Simulation summary

According to r2SCAN shifted to the HSE06 gap, TlInCr2O8·2H2O (space group C2/m) has a long-wavelength index of refraction of 2.05, an optical dielectric constant of 4.21, a refractive index at a wavelength of 589 nm of 2.15, a long-wavelength refractive-index anisotropy of 0.099, a 589 nm birefringence of 0.113 and an Abbe number of 12.